When holes in HgCdTeSe (space group R3m) is calculated with HSE06 + SOC, the maximum S²σ/τ at 300 K is 3.2 ×10¹⁰ W/(m K² s), the maximum S²σ/τ at 600 K is 9.5 ×10¹⁰ W/(m K² s) and the maximum S²σ/τ at 900 K is 16 ×10¹⁰ W/(m K² s).
When electron carriers in Hf$_3$TiO$_8$ (space group I$\bar{4}$2m, #121) is calculated with HSE06 + SOC, the maximum S²σ/τ at 300 K is 9.6 ×10¹⁰ W/(m K² s), the maximum S²σ/τ at 600 K is 16 ×10¹⁰ W/(m K² s) and the maximum S²σ/τ at 900 K is 18 ×10¹⁰ W/(m K² s).
We ran HSE06 + SOC on electron carriers in C$_6$H$_{18}$O$_8$P$_2$Zn (space group C2/c, #15) and found that its maximum S²σ/τ at 300 K is 5.7 ×10¹⁰ W/(m K² s), its maximum S²σ/τ at 600 K is 12 ×10¹⁰ W/(m K² s) and its maximum S²σ/τ at 900 K is 16 ×10¹⁰ W/(m K² s).
When p-type transport in CaBi$_2$HfO$_6$ (space group R3, #146) is calculated with HSE06 + SOC (remark: The holes are so heavy that they may hop rather than move in bands, which the calculation assumes), the maximum S²σ/τ at 300 K is 11 ×10¹⁰ W/(m K² s), the maximum S²σ/τ at 600 K is 10 ×10¹⁰ W/(m K² s) and the maximum S²σ/τ at 900 K is 11 ×10¹⁰ W/(m K² s).
We ran r2SCAN + SOC on electrons in Ag2SnTeS2 (space group Cmc21) (remark: The undoped crystal's own electrons and holes change the coefficient by 10 μV/K or more up to 10¹⁸ per cm³ at 900 K, and the second set's often at heavier doping and lower temperature too. Those values hang on the gap, and on giving electrons and holes the same relaxation time. r2SCAN usually makes a gap too narrow. HSE06 gives these bands a gap of 1.06 eV) and found that its maximum S²σ/τ at 300 K is 1.2 ×10¹⁰ W/(m K² s), its maximum S²σ/τ at 600 K is 5.5 ×10¹⁰ W/(m K² s) and its maximum S²σ/τ at 900 K is 11 ×10¹⁰ W/(m K² s).
We ran r2SCAN + SOC on electron carriers in Zr$_3$Ni$_4$Sb$_2$As$_2$ (space group I$\bar{4}$2m, #121) (remark: The undoped crystal's own electrons and holes change the coefficient by 10 μV/K or more up to 10¹⁸ per cm³ at 600 K and up to 10¹⁹ at 900 K, and the second set's often at heavier doping and lower temperature too. Those values hang on the gap, and on giving electrons and holes the same relaxation time. r2SCAN usually makes a gap too narrow. HSE06 gives these bands a gap of 0.75 eV) and found that its (PF/τ)_max (300 K, abs(S) ≥ 100 μV/K) is 13 ×10¹⁰ W/(m K² s).
We ran HSE06 + SOC on electron carriers in calcium pyrovanadate (space group P$\bar{1}$, #2) (remark: The electrons are so heavy that they may hop rather than move in bands, which the calculation assumes) and found that its maximum S²σ/τ at 300 K is 1.9 ×10¹⁰ W/(m K² s), its maximum S²σ/τ at 600 K is 2.1 ×10¹⁰ W/(m K² s) and its maximum S²σ/τ at 900 K is 2.1 ×10¹⁰ W/(m K² s).
We ran r2SCAN + SOC on holes in Mg2CdTe3 (space group Cc) and found that its maximum S²σ/τ at 300 K is 7.6 ×10¹⁰ W/(m K² s), its maximum S²σ/τ at 600 K is 21 ×10¹⁰ W/(m K² s) and its maximum S²σ/τ at 900 K is 33 ×10¹⁰ W/(m K² s).
When p-type transport in cubic rubidium lead trichloride is calculated with r2SCAN + SOC, the (PF/τ)_max (900 K, abs(S) ≥ 100 μV/K) is 8.3 ×10¹⁰ W/(m K² s).
When electron carriers in Bi$_3$NbO$_7$ (space group C222$_1$, #20) is calculated with HSE06 + SOC, the (PF/τ)_max (300 K, abs(S) ≥ 100 μV/K) is 7.4 ×10¹⁰ W/(m K² s).
We ran r2SCAN + SOC on electron carriers in DyAuGe (space group P6$_3$mc, #186) (remark: The undoped crystal's own electrons and holes change the coefficient by 10 μV/K or more up to 10²¹ per cm³ at 300 K, up to 10²¹ at 600 K and up to 10²¹ at 900 K, and the second set's often at heavier doping and lower temperature too. Those values hang on the overlap, and on giving electrons and holes the same relaxation time. r2SCAN can close a real gap. In the DFT code and without spin-orbit coupling, HSE06 gives these bands no gap) and found that its maximum S²σ/τ at 300 K is 22 ×10¹⁰ W/(m K² s), its maximum S²σ/τ at 600 K is 36 ×10¹⁰ W/(m K² s) and its maximum S²σ/τ at 900 K is 35 ×10¹⁰ W/(m K² s).
We ran r2SCAN + SOC on electron carriers in MgCd$_7$Te$_8$ (space group F$\bar{4}$3m, #216) and found that its maximum S²σ/τ at 300 K is 1.3 ×10¹⁰ W/(m K² s), its maximum S²σ/τ at 600 K is 3.4 ×10¹⁰ W/(m K² s) and its maximum S²σ/τ at 900 K is 6.2 ×10¹⁰ W/(m K² s).
When p-type transport in beryllium selenide (space group P4$_2$/mnm, #136) is calculated with HSE06 + SOC, the maximum S²σ/τ at 300 K is 6.0 ×10¹⁰ W/(m K² s), the maximum S²σ/τ at 600 K is 20 ×10¹⁰ W/(m K² s) and the maximum S²σ/τ at 900 K is 42 ×10¹⁰ W/(m K² s).
We ran HSE06 + SOC on holes in NaI (space group Fm-3m) and found that its maximum S²σ/τ at 300 K is 10 ×10¹⁰ W/(m K² s), its maximum S²σ/τ at 600 K is 30 ×10¹⁰ W/(m K² s) and its maximum S²σ/τ at 900 K is 51 ×10¹⁰ W/(m K² s).
We ran r2SCAN + SOC on electron carriers in PbHfS$_3$ (space group Pnma, #62) and found that its maximum S²σ/τ at 300 K is 14 ×10¹⁰ W/(m K² s), its maximum S²σ/τ at 600 K is 33 ×10¹⁰ W/(m K² s) and its maximum S²σ/τ at 900 K is 47 ×10¹⁰ W/(m K² s).
When p-type transport in CdZnTeSe (space group R3m, #160) is calculated with HSE06 + SOC, the maximum S²σ/τ at 300 K is 4.7 ×10¹⁰ W/(m K² s), the maximum S²σ/τ at 600 K is 15 ×10¹⁰ W/(m K² s) and the maximum S²σ/τ at 900 K is 26 ×10¹⁰ W/(m K² s).
When holes in CdSc2S4 (space group Fd-3m) is calculated with HSE06 + SOC, the maximum S²σ/τ at 300 K is 12 ×10¹⁰ W/(m K² s), the maximum S²σ/τ at 600 K is 35 ×10¹⁰ W/(m K² s) and the maximum S²σ/τ at 900 K is 58 ×10¹⁰ W/(m K² s).
We ran DFT-HSE06 on electrons in In4GeS4 (space group Pa-3) and found that its maximum S²σ/τ at 300 K is 1.6 ×10¹⁰ W/(m K² s), its maximum S²σ/τ at 600 K is 4.5 ×10¹⁰ W/(m K² s) and its maximum S²σ/τ at 900 K is 7.8 ×10¹⁰ W/(m K² s).
We ran HSE06 + SOC on p-type transport in protoenstatite (magnesium metasilicate) and found that its maximum S²σ/τ at 300 K is 8.1 ×10¹⁰ W/(m K² s), its maximum S²σ/τ at 600 K is 11 ×10¹⁰ W/(m K² s) and its maximum S²σ/τ at 900 K is 11 ×10¹⁰ W/(m K² s).
We ran HSE06 + SOC on electrons in NaBa3BiO6 (space group R-3c) and found that its maximum S²σ/τ at 300 K is 2.9 ×10¹⁰ W/(m K² s), its maximum S²σ/τ at 600 K is 7.5 ×10¹⁰ W/(m K² s) and its maximum S²σ/τ at 900 K is 12 ×10¹⁰ W/(m K² s).
When electron carriers in SbO(AsO$_4$) (space group C2/c, #15) is calculated with HSE06 + SOC, the maximum S²σ/τ at 300 K is 2.7 ×10¹⁰ W/(m K² s), the maximum S²σ/τ at 600 K is 7.5 ×10¹⁰ W/(m K² s) and the maximum S²σ/τ at 900 K is 13 ×10¹⁰ W/(m K² s).
When holes in LaTaO4 (space group Cmc21) is calculated with HSE06 + SOC, the maximum S²σ/τ at 300 K is 18 ×10¹⁰ W/(m K² s), the maximum S²σ/τ at 600 K is 29 ×10¹⁰ W/(m K² s) and the maximum S²σ/τ at 900 K is 34 ×10¹⁰ W/(m K² s).
When electron carriers in hexagonal hafnium diboride is calculated with r2SCAN + SOC (remark: The undoped crystal's own electrons and holes change the coefficient by 10 μV/K or more up to 10²¹ per cm³ at 300 K, up to 10²¹ at 600 K and up to 10²¹ at 900 K, and the second set's often at heavier doping and lower temperature too. Those values hang on the overlap, and on giving electrons and holes the same relaxation time. r2SCAN can close a real gap. HSE06 gives these bands no gap), the maximum S²σ/τ at 300 K is 5.1 ×10¹⁰ W/(m K² s), the maximum S²σ/τ at 600 K is 21 ×10¹⁰ W/(m K² s) and the maximum S²σ/τ at 900 K is 45 ×10¹⁰ W/(m K² s).
We ran HSE06 + SOC on electron carriers in AsOF (space group Cc, #9) and found that its (PF/τ)_max (300 K, abs(S) ≥ 100 μV/K) is 22 ×10¹⁰ W/(m K² s).